harmonic transition-state theory on r2SCAN+rVV10//rev-vdW-DF2 gives decomposition of surface-bound Rh(cyclo-CCHCHCHCH)(CH2CHCHCH2) to adsorbed Rh(CH2CHCHCH2) and adsorbed cyclo-CCHCHCHCH on rhodium (211) (remark: the same calculation in rev-vdW-DF2 missed its lab check on barriers; an adsorbate's ring lies on the surface, and has nearly left its metal; no saddle, and the path may rise further; the slab's lower magnetic state isn't used) a log₁₀ of the forward rate constant k_f (s⁻¹) at 200 °C of 7.2, a log₁₀ of the forward rate constant k_f (s⁻¹) at 300 °C of 8.2 and a log₁₀ of the forward rate constant k_f (s⁻¹) at 400 °C of 8.9.
harmonic transition-state theory on rev-vdW-DF2 gives the surface reaction CH2C(ads) + O(ads) → CHC(ads) + OH(ads) on Ir(100) (remark: this method missed its lab check on barriers; a stray imaginary mode, so a lower structure may lie near) a 200 °C forward rate constant per site at unit coverages, log10(k/s⁻¹) of 4.7, a 300 °C forward rate constant per site at unit coverages, log10(k/s⁻¹) of 6.2, a 400 °C forward rate constant per site at unit coverages, log10(k/s⁻¹) of 7.4 and a common logarithm of the rate constant of the back reaction in s⁻¹ per site, at 300 °C and unit coverages of 3.1.
harmonic transition-state theory on rev-vdW-DF2 predicts that the reaction ZrBr* → Zr* + Br* on Al-terminated D023-ZrAl3(110) (remark: this method missed its lab check on barriers) has a log₁₀ of the forward rate constant k_f (s⁻¹) at 200 °C of 0.3, a log₁₀ of the forward rate constant k_f (s⁻¹) at 300 °C of 2.4, a log₁₀ of the forward rate constant k_f (s⁻¹) at 400 °C of 3.9 and a common logarithm of the rate constant of the back reaction in s⁻¹ per site, at 300 °C and unit coverages of 8.9.
harmonic transition-state theory on RPBE//rev-vdW-DF2 gives the reaction AlH2* + CuI* → AlH2I* + Cu* on Cu(111) a 200 °C forward rate constant per site at unit coverages, log10(k/s⁻¹) of 10.9, a 300 °C forward rate constant per site at unit coverages, log10(k/s⁻¹) of 11.1, a 400 °C forward rate constant per site at unit coverages, log10(k/s⁻¹) of 11.3 and a common logarithm of the rate constant of the back reaction in s⁻¹ per site, at 300 °C and unit coverages of 11.2.
harmonic transition-state theory on rev-vdW-DF2 gives the reaction Mo(C6H6)(CO)3* → Mo(CO)3* + C6H6* on Mo(110) precovered with 9.1 NH per nm² (1.75 nm² cell) (remark: this method missed its lab check on clean surfaces' barriers; the layer rearranges into a lower form than its reference; counts from the reactant's rearranged layer; the top may be too high, as its layer is in a higher form than the reactant's; only an estimate, as no saddle converged; may be too fast, as any rise to the separated fragments isn't counted) a log₁₀ of the forward rate constant k_f (s⁻¹) at 200 °C of -8.2, a log₁₀ of the forward rate constant k_f (s⁻¹) at 300 °C of -4.2 and a log₁₀ of the forward rate constant k_f (s⁻¹) at 400 °C of -1.4.
harmonic transition-state theory on r2SCAN+rVV10//rev-vdW-DF2 gives the Al(N(CH3)2)3* → Al(N(CH3)2)2* + N(CH3)2* step on Al3Sc(111) with mixed Al/Sc termination and a preadsorbed I layer of 5.4 atoms nm⁻² (surface cell area 2.03 nm²) (remark: the same calculation in rev-vdW-DF2 missed its lab check on clean surfaces' barriers; the surface itself rearranges; may be too fast, as any rise to the separated fragments isn't counted) a log₁₀ of the forward rate constant k_f (s⁻¹) at 200 °C of 3.9, a log₁₀ of the forward rate constant k_f (s⁻¹) at 300 °C of 5.8 and a log₁₀ of the forward rate constant k_f (s⁻¹) at 400 °C of 7.2.
harmonic transition-state theory on optB88-vdW//rev-vdW-DF2 gives the reaction Si2H6* + F* → SiH3SiH2* + HF* on Si-terminated MnP-type RhSi(011) (axes b < a < c) precovered with 10.1 F per nm² (1.58 nm² cell) (remark: the same calculation in rev-vdW-DF2 missed its lab check on clean surfaces' barriers; the surface itself rearranges; an adsorbed state may be short-lived; the layer has a lower arrangement that the search missed; the barrier may be too high, as the path starts above the reactants' lowest state; the layer rearranges into a lower form than its reference; may include a further rebuilding of the surface; a lower path, on which other bonds change too, may exist) a 200 °C forward rate constant per site at unit coverages, log10(k/s⁻¹) of -18.2, a 300 °C forward rate constant per site at unit coverages, log10(k/s⁻¹) of -12.7 and a 400 °C forward rate constant per site at unit coverages, log10(k/s⁻¹) of -8.8.
harmonic transition-state theory on rev-vdW-DF2 gives CH2CHNH2* dissociation to CHCHNH2* and H* on NiSi(010) with mixed Ni/Si termination (indexed with b < a < c) (remark: this method missed its lab check on barriers) a log₁₀ of the forward rate constant k_f (s⁻¹) at 200 °C of -1.6, a log₁₀ of the forward rate constant k_f (s⁻¹) at 300 °C of 1.0, a log₁₀ of the forward rate constant k_f (s⁻¹) at 400 °C of 2.9, a common logarithm of the rate constant of the back reaction in s⁻¹ per site, at 300 °C and unit coverages of 5.1 and a log10 of the reactive sticking coefficient at 300 °C of 0.0.
harmonic transition-state theory on RPBE//rev-vdW-DF2 gives the reaction AlCpI* → Al(Cp)* + I* on Al-terminated NiAl(100) (remark: an adsorbate's ring lies on the surface, and has nearly left its metal) a log₁₀ of the forward rate constant k_f (s⁻¹) at 200 °C of 11.1, a log₁₀ of the forward rate constant k_f (s⁻¹) at 300 °C of 11.3, a log₁₀ of the forward rate constant k_f (s⁻¹) at 400 °C of 11.5 and a common logarithm of the rate constant of the back reaction in s⁻¹ per site, at 300 °C and unit coverages of 8.4.
harmonic transition-state theory on RPBE//rev-vdW-DF2 predicts that the reaction AlH3(N(CH3)3)* → AlH2(N(CH3)3)* + H* on Al-terminated θ-CuAl2(001) precovered with 1.1 hfac per nm² (1.83 nm² cell, hfac: hexafluoroacetylacetonate) (remark: may be too fast, as any rise to the separated fragments isn't counted) has a log₁₀ of the forward rate constant k_f (s⁻¹) at 200 °C of 9.3, a log₁₀ of the forward rate constant k_f (s⁻¹) at 300 °C of 10.0, a log₁₀ of the forward rate constant k_f (s⁻¹) at 400 °C of 10.5 and a log10(s_r) at 300 °C, with s_r the reactive sticking coefficient without blocking by the layer of -0.2.
harmonic transition-state theory on optB88-vdW//rev-vdW-DF2 predicts that the reaction Si3H8* → SiH3SiH2SiH2* + H* on Si-terminated NbSi2(10-12) precovered with 16.3 F per nm² (1.53 nm² cell) (remark: the same calculation in rev-vdW-DF2 missed its lab check on clean surfaces' barriers; the surface itself rearranges; the layer rearranges into a lower form than its reference; it may split as it lands; the layer has a lower arrangement that the search missed; the barrier may be far too high, as the path may not begin at the reactant's lowest pose; counts from the reactant's rearranged layer; the top may be too high, as its layer is in a higher form than the reactant's; may include a further rebuilding of the surface) has a log₁₀ of the forward rate constant k_f (s⁻¹) at 200 °C of -9.9, a log₁₀ of the forward rate constant k_f (s⁻¹) at 300 °C of -5.9 and a log₁₀ of the forward rate constant k_f (s⁻¹) at 400 °C of -3.1.
harmonic transition-state theory on optB88-vdW//rev-vdW-DF2 gives the reaction Al(CH3)2Cl* → Al(CH3)Cl* + CH3* on Al-terminated RuAl(100) precovered with 11.2 CO per nm² (1.07 nm² cell) (remark: the same calculation in rev-vdW-DF2 missed its lab check on clean surfaces' barriers; the layer rearranges into a higher form than its reference, and a lower one may exist; the barrier may be far too high, as the top wasn't joined to the reactant; no saddle, as the path falls straight to the products; may be too fast, as any rise to the separated fragments isn't counted) a log₁₀ of the forward rate constant k_f (s⁻¹) at 200 °C of -32.1, a log₁₀ of the forward rate constant k_f (s⁻¹) at 300 °C of -24.9, a log₁₀ of the forward rate constant k_f (s⁻¹) at 400 °C of -19.8 and a log10(s_r) at 300 °C, with s_r the reactive sticking coefficient without blocking by the layer of -38.0.
harmonic transition-state theory on RPBE//rev-vdW-DF2 predicts that the reaction Ru(C2H5)Cp(CO)2* → Ru(C2H5)Cp(CO)* + CO* on Ru(10-15) precovered with 4.1 C2H5 per nm² (surface cell area 1.69 nm²) (remark: may be too fast, as any rise to the separated fragments isn't counted; the reactant is unbound in this method, so this means little) has a log₁₀ of the forward rate constant k_f (s⁻¹) at 200 °C of 10.1, a log₁₀ of the forward rate constant k_f (s⁻¹) at 300 °C of 10.6 and a log₁₀ of the forward rate constant k_f (s⁻¹) at 400 °C of 11.0.
harmonic transition-state theory on rev-vdW-DF2 predicts that the elementary step *TiF4 + *Si → *TiF3 + *SiF on the Si–Ti-terminated (0001) surface of Ti5Si3 (remark: this method missed its lab check on barriers; the program warned about an electronic state; a lower path, on which other bonds change too, may exist) has a 200 °C forward rate constant per site at unit coverages, log10(k/s⁻¹) of -1.5, a 300 °C forward rate constant per site at unit coverages, log10(k/s⁻¹) of 1.0, a 400 °C forward rate constant per site at unit coverages, log10(k/s⁻¹) of 2.8 and a common logarithm of the rate constant of the back reaction in s⁻¹ per site, at 300 °C and unit coverages of 0.6.
harmonic transition-state theory on optB88-vdW//rev-vdW-DF2 predicts that cod(ads) → cyclo[CH2CH2CHCHCH2CHCHCH](ads) + H(ads) on Pt(111) (cod: 1,5-cyclooctadiene) (remark: the same calculation in rev-vdW-DF2 missed its lab check on barriers) has a log₁₀ of the forward rate constant k_f (s⁻¹) at 200 °C of 7.5, a log₁₀ of the forward rate constant k_f (s⁻¹) at 300 °C of 8.5, a log₁₀ of the forward rate constant k_f (s⁻¹) at 400 °C of 9.2, a common logarithm of the rate constant of the back reaction in s⁻¹ per site, at 300 °C and unit coverages of 5.5 and a log10 of the reactive sticking coefficient at 300 °C of 0.0.
harmonic transition-state theory on optB88-vdW//rev-vdW-DF2 gives the reaction TiCpCl2* → TiCpCl* + Cl* on Si/Ti-terminated C54-TiSi2(131) (axes a < b < c) (remark: the same calculation in rev-vdW-DF2 missed its lab check on barriers) a log₁₀ of the forward rate constant k_f (s⁻¹) at 200 °C of 6.9, a log₁₀ of the forward rate constant k_f (s⁻¹) at 300 °C of 7.9, a log₁₀ of the forward rate constant k_f (s⁻¹) at 400 °C of 8.6 and a common logarithm of the rate constant of the back reaction in s⁻¹ per site, at 300 °C and unit coverages of 5.2.